{"compound": "RuRhCo", "space_group": "P3m1", "method": "DFT (PBEsol)", "lattice parameter a [Å]": 2.624, "c [Å]": 6.306}
{"compound": "HfSiO4", "space_group": "I41/amd", "observed": "a = 6.572, c = 5.963 Å (hafnon (zircon type), synthetic), density = 6.97 g/cm³ (hafnon (zircon type))", "method": "DFT (PBEsol)", "lattice parameter a [Å]": 6.561, "c [Å]": 5.961, "mass per unit volume [g/cm3]": 7.003, "mean nearest-neighbour distance [Å]": 1.710, "average distance from Si to its 4 nearest neighbors [Å]": 1.632}
{"compound": "MgCu2SiSe4", "space_group": "Pmn21", "system": "Bi substituting for Si, 1 in 4", "method": "r2SCAN+rVV10", "substitution energy E_sub [eV]": 1.68}
{"compound": "SrCoTeO5", "space_group": "C2/c", "system": "(010) face, 9.4 Å slab", "method": "hybrid DFT (HSE06)", "E_surf [J/m2]": 1.69}
{"compound": "RbK3Ga4H4", "space_group": "Pm", "method": "DFT-LDA", "remark": "doubtful: it includes the strain energy of another functional's geometry", "ΔE_mix vs. R-3m KGaH and R-3m RbGaH [meV/atom]": 2.067}
{"compound": "GaAl3P3As", "space_group": "Cm", "method": "WC", "calculated largest energy gap near the Fermi level [eV]": 1.351, "calculated occupied-unoccupied gap [eV]": 1.351}
{"compound": "HfRhAs", "space_group": "Pnma", "system": "Si substituting for As, 1 in 8", "method": "hybrid DFT (HSE06)", "substitution energy E_sub [eV]": -0.14}
{"compound": "NbW7", "space_group": "R-3m", "system": "neutral Va_Nb, niobium-rich, 32 atoms/cell", "method": "PET-OMAD-S (machine-learned potential)", "E_form [eV]": 3.65}
{"compound": "In4Ta3NbO16", "space_group": "C2", "method": "DFT-LDA", "remark": "doubtful: it includes the strain energy of another functional's geometry", "ΔE_mix vs. C2 InTaO4 and C2 InNbO4 [meV/atom]": -0.719}
{"compound": "U2SbN2", "space_group": "P-3m1", "method": "DFT (r2SCAN)", "ΔEf [eV atom⁻¹]": -1.39}
{"compound": "In4GaP4Sb", "space_group": "Imm2", "method": "HSE12s+SOC", "calculated minimum direct band gap [eV]": 0.637}
{"compound": "Sc2HfP2", "space_group": "P4/mbm", "system": "Cl_P, 1 in every 16 substituted", "method": "DFT (r2SCAN)", "substitution energy E_sub [eV]": 1.19}
{"compound": "NaAgTl2F6", "space_group": "R3", "system": "O_F (2-fold site), 1 in every 18 substituted", "method": "r2SCAN+D4", "total spin magnetic moment of the cell [μ_B]": 1, "maximum spin magnetic moment on a single atom [μ_B]": 0.478}
{"compound": "Ca5Ag", "space_group": "P4/mmm", "system": "(110) face, 5.3 Å slab", "method": "DFT (PBEsol)", "near-Fermi-level density of states (DOS, window half-width ≈ 0.2 eV) [states/eV per atom]": 1.054}
{"compound": "Y2Sc5InN8", "space_group": "R3m", "system": "S_N (site 3 of 8), 1 in every 24 substituted", "method": "DFT (r2SCAN)", "calculated largest energy gap near the Fermi level [eV]": 0.599, "calculated occupied-unoccupied gap [eV]": 0.000}
{"compound": "MgInSnBi", "system": "slab model of the (110) surface, ~7 Å thick, indexed on the ordered crystal's axes, outermost In replaced by Pb", "method": "optB86b-vdW", "workfunction [eV]": 4.04}
{"compound": "NbAu4", "space_group": "I4/m", "method": "DFT (r2SCAN)", "G_VRH [GPa]": 23.87, "Hill Young's modulus EH [GPa]": 68.49, "C11 [GPa]": 204.8, "C12 [GPa]": 165.6, "C13 [GPa]": 155.3, "C33 [GPa]": 205.2}
{"compound": "YbCuSb", "space_group": "Cmc21", "system": "Bi substituting for Sb, 1 in 8", "method": "BEEF-vdW", "near-Fermi-level density of states (DOS, window half-width ≈ 0.4 eV) [states/eV per atom]": 0.084}
{"compound": "Ta2NbRu", "space_group": "Fm-3m", "method": "r2SCAN+SOC", "near-Fermi-level density of states (DOS, window half-width ≈ 0.4 eV) [states/eV per atom]": 0.640}
{"compound": "TiCo2Al", "space_group": "P4/mmm", "system": "Nb_Ti, 1 in every 8 substituted", "method": "DFT (r2SCAN)", "near-Fermi-level density of states (DOS, window half-width ≈ 0.4 eV) [states/eV per atom]": 0.338, "spin polarization near the Fermi level [%]": 85.22, "total spin magnetic moment of the cell [μ_B]": 9.199, "maximum spin magnetic moment on a single atom [μ_B]": 0.923}
{"compound": "La2Au4Ga3Si", "space_group": "P-4m2", "system": "neutral Si_Ga (4-fold site), supercell of 30 atoms", "method": "DFT (r2SCAN)", "average outward breathing displacement of the defect's nearest neighbours [Å]": -0.062, "largest displacement magnitude among host-lattice atoms [Å]": 0.068}
{"compound": "MgZnO2", "space_group": "P63mc", "system": "neutral Va_Mg, supercell of 32 atoms", "observed": "Mg0.5Zn0.5O (alloy): band gap = 4.5 eV (film, metastable solid solution)", "method": "hybrid DFT (HSE06)", "calculated largest energy gap near the Fermi level [eV]": 2.023, "calculated occupied-unoccupied gap [eV]": 0.690, "total spin magnetic moment of the cell [μ_B]": 2, "maximum spin magnetic moment on a single atom [μ_B]": 0.575}
{"compound": "VRh8", "space_group": "I4/mmm", "system": "(110) face, 11.3 Å slab", "method": "r2SCAN+SOC", "E_surf [J/m2]": 2.47}
{"compound": "Sn3Si5", "space_group": "P-4m2", "system": "neutral Va_Si (next to 2 Si and 2 Sn), tin-rich, 32 atoms/cell", "method": "MS0", "remark": "doubtful: it includes the strain energy of another functional's geometry", "E_form [eV]": 3.04}